Calculated properties

Formula  Symmetry  Case  Method  Electron work function [eV]
Hf2RuRh  Fm-3m  (110) facet, 9.1 Å thick layer  BEEF-vdW  4.40
Ca6Pt5Au  Immm  (001) facet, 22.0 Å thick layer  HISS  2.93
IrPt3  P4/nmm  (100) surface, 4.1 Å film  DFT (PBEsol)  5.33
Sc5Au4In  P4/mmm  (101) facet, 13.2 Å thick layer  r2SCAN meta-GGA  3.65